Simulation summary

| Crystal | Space group | Case | Method | Remark | Result | experiment |
|---|---|---|---|---|---|---|
| PtPdS2 | P2/m | (100) face, 9.2 Å thick film | HSEsol | - | ionization energy 6.24 eV | - |
| WCrN2 | Pmm2 | - | revPBE | - | density of states N(E) averaged over approximately E_F ± 0.4 eV 0.637 states/eV per atom | - |
| VNbN2 | P-6m2 | tantalum-on-niobium substitution (Ta_Nb), 25% Ta-doped | WC | - | density of states N(E) averaged over approximately E_F ± 0.4 eV 0.210 states/eV per atom | - |
| YN | Fm-3m | (001) face, 7.2 Å thick film | SevenNet-0 (machine-learned potential) | - | surface formation energy 0.94 J/m2 | - |
| InSc2N3 | P-3m1 | (10-10) face, 11.2 Å thick film | r²SCAN | - | conduction band minimum below the vacuum level 3.28 eV | - |
| B2 MoW | - | (110) face, 11.1 Å thick film | GGA-PBEsol | - | average nearest-neighbor distance 2.663 Å; vertical distance between the film's topmost and bottommost nuclei 8.775 Å; minimum nearest-neighbour distance 2.634 Å | - |
| AuO2 | I41/amd | (001) surface, 11.8 Å film | r²SCAN | doubtful: it includes the strain energy of another functional's geometry | surface formation energy 1.54 J/m2 | - |
| ZnMgTe2 | R3m | (11-20) face, 11.0 Å thick film | r²SCAN | doubtful: it includes the strain energy of another functional's geometry | surface formation energy 0.33 J/m2 | - |
| ZnS | R3m | bromine-on-sulfur substitution (BrS), 1-in-16 doping, with -1% equibiaxial strain parallel to (111) | GGA-PBEsol | - | lattice parameter along the a axis 3.748 Å; unit-cell edge length c 9.528 Å; doped-site bond distance d_avg, averaged over the 4 nearest neighbours 2.613 Å; relative change in volume per atom 2.038 % | - |
| vacancy-ordered double perovskite SnRb2Br6 | - | (111) face, 12.3 Å thick film | r²SCAN | - | ionization energy 6.65 eV | - |
| Ge3Si3N8 | Pm | indium-on-germanium substitution (InGe) (site 3 of 3), 1-in-6 replacement | PET-MAD-S 1.6 (machine-learned potential) | - | substitution energy E_sub 3.07 eV | - |
| NbSeSBr2 | C2/m | isolated sheet, 1 ML | HSE06@PBE | - | calculated E_g^dir 2.049 eV | - |
| ZnCu3 | Pmmm | (110) face, 6.3 Å thick film | GGA-PBE | doubtful | density of states N(E) averaged over approximately E_F ± 0.2 eV 0.311 states/eV per atom | - |
| PtNiCu2 | C2/m | (010) surface, 7.9 Å film | optB88-vdW | - | density of states N(E) averaged over approximately E_F ± 0.2 eV 0.886 states/eV per atom; spin polarisation near the Fermi level -35.23 %; max. atomic spin moment m_s 0.600 μ_B | - |
| TiO2 | Pnma | (010) face, 7.5 Å thick film | HSE | - | calculated energy gap 4.88 eV | bulk TiO2 (tetragonal): band gap 3.1 eV |
| In3PAs2 | I-4m2 | neutral As interstitial, under -1.5% of biaxial strain in the (001) plane, 30-atom cell | GGA-PBEsol | - | displacement d_max of the most displaced host atom 1.120 Å | - |
| Al3PAs2 | I-4m2 | (100) face, 6.0 Å thick film | revPBE | - | calculated energy gap 0.40 eV | - |
| wurtzite MgO | P63mc | (11-20) surface, 9.9 Å film | GGA-PBEsol | - | ionization energy 5.70 eV | MgO (Fm-3m): ionisation energy 6.7 eV (MIES) |
| ZrHf2S6 | R-3 | - | LDA | - | calculated E_g^dir 1.338 eV | - |
| GaInSc2Si4O14 | C2 | - | SevenNet-l3i5 (machine-learned potential) | - | E_form -2.70 eV per atom | - |
| AlB3N4 | - | isolated sheet | TPSS | doubtful: the cell and its end members may not have kept one structure | mixing enthalpy ΔH_mix with respect to BN and AlN in the same 2D structure 264.6 meV/atom | - |
| GaInAs2 | P3m1 | (11-20) face, 4.2 Å thick film | GGA-PBE | - | surface formation energy 0.33 J/m2 | - |
| Mo2Te3S | Cm | - | r2SCAN+rVV10 | - | atomic volume 23.9 Å³ per atom | - |
| SnSi4C3Ge2 | I-4m2 | - | GGA-PBEsol | - | density of states N(E) averaged over approximately E_F ± 0.2 eV 0.144 states/eV per atom | - |